Simulation summary

Calculations on orthorhombic Rb₄K₈SbAsBi₂ (space group Imm2) with GGA-PBEsol yield a formation energy of -0.34 eV/atom.

Calculations on tetragonal Cu₂Pt₃W(110) surface (space group P4/mmm) (3.9 Å film) with PET-OMAD-S (machine-learned potential) yield a specific surface energy of 2.33 J/m2.

Calculations on tetragonal MgCs₂I₄ (space group I4/mmm) with r2SCAN+rVV10 yield a formation energy of -1.77 eV/atom.

With GGA-PBEsol, we obtain for a Ga-on-Al substitution (Ga_{Al}) in rhombohedral Al₂Mo₃W₃ (space group R32) (1 in 8) a substitutional energy of 0.26 eV.

With HSE, we obtain for C substituting for N (site 1 of 4) in TiNbW4N6 (space group Pmm2) (1 in 12) a substitutional energy of 0.09 eV.

With r²SCAN, we obtain for rhombohedral AlP₃(101̄1) surface (space group R3̄m) (10.2 Å film) an E_vac − E_CBM of 3.89 eV.

Calculations on Ga substituting for Al in double perovskite Sr2AlTaO6 (space group Fm-3m) (1 in 4) with RS-DDH yield a calculated largest energy gap near the Fermi level of 6.052 eV and a calculated E_gap (HOMO-LUMO) of 6.052 eV.

Calculations on a Li-on-Zr substitution (Li_{Zr}) in scheelite-type zirconium orthogermanate (1 in 8) with r²SCAN yield a unit cell dimension a of 4.871 Å, a c-axis length of 10.67 Å, an average distance from the dopant site to its 8 nearest neighbors of 2.290 Å and a lattice volume change on a per-atom basis of 0.659 %.

Calculations on tetragonal Al₅Cu₃NiCo(110) surface (space group P4mm) (4.1 Å film) with HSE yield a N(E) within ~0.2 eV of EF of 0.280 states/eV per atom and a largest on-site spin moment of 1.845 μB.

As measured, bulk In2S3 (β, I41/amd) has a smallest direct gap of 2.0 eV (300 K, optical). Calculations on a (010) slab of orthorhombic diindium trisulfide (In₂S₃) (space group Fddd) (8.0 Å film) with HISS yield a calculated min. direct gap of 2.220 eV.

With GGA-PBEsol, we obtain for the (0001) surface of VMo6 (space group R-3m) (12.6 Å film) a N(E) within ~0.2 eV of EF of 0.854 states/eV per atom.

Calculations on trigonal K₃Cl₂I (space group P3̄m1) with r2SCAN+D3(BJ) yield an electron effective mass of 0.42 mₑ.

Calculations on hexagonal Sn₃Pd₂ (space group P6₃/mmc) with GGA-PBEsol yield a N(E) within ~0.4 eV of EF of 0.340 states/eV per atom.

With PBEsol+DMFT, we obtain for an O-on-N substitution (O_{N}) in monoclinic AuNi₂CoN (space group P2/m) (1 in 6) a largest paramagnetic-state d-shell local moment at long times of 1.233 μB and a highest instantaneous on-site magnetic moment of the d electrons of 1.676 μB.

With r²SCAN, we obtain for rhombohedral AuV₆(101̄0) surface (space group R3̄) (6.4 Å film) a WF of 4.35 eV.

Calculations on a Si-on-C substitution (Si_{C}) (site 4 of 4) in trigonal TiTa₂C₃ (space group P3̄m1) (1 in 24) with SCAN+rVV10 (remark: doubtful: it includes the strain energy of another functional's geometry) yield a substitutional energy of 4.00 eV.

With MACE-MPA-0 (machine-learned potential), we obtain for tetragonal RuCr₈ (space group I4/mmm) an elastic stiffness constant C44 of 102.7 GPa, an isotropic Poisson ratio (VRH) of 0.260, a vL (polycrystal) of 6.662 km/s, a transverse sound velocity vt of the polycrystalline aggregate of 3.796 km/s and a Debye temperature (elastic) of 548.0 K.

With PET-OMat-S (machine-learned potential), we obtain for W substituting for Mo in Hf2MoZn2 (space group Cmmm) (1 in 7) a substitutional energy of 0.31 eV.

Calculations on Hf3Zr4Sc5Co2Bi4 (space group Amm2) with r2SCAN+rVV10 yield a calculated energy gap of 0.00 eV.

With r2SCAN+SOC, we obtain for tetragonal AuPd₂Ca₃ (space group P4/mmm) (remark: doubtful: it includes the strain energy of another functional's geometry) a formation energy of -0.72 eV/atom.

With HSE, we obtain for the (010) surface of CaMg5Pt6 (space group Cmmm) (19.1 Å film) (remark: doubtful: it includes the strain energy of another functional's geometry) a specific surface energy of 1.52 J/m2.

With r2SCAN+D3(BJ), we obtain for trigonal PbLa₂I₂ (space group P3̄m1) a calculated largest energy gap near the Fermi level of 0.427 eV and a calculated E_gap (HOMO-LUMO) of 0.427 eV.

With GGA-PBEsol, we obtain for the (100) surface of RuIr4 (space group I4/m) (9.0 Å film) a WF of 5.22 eV.

Calculations on orthorhombic ZnBeTe₂ (space group Pmc2₁) with GGA-PBEsol yield a Debye temperature (elastic) of 267.5 K.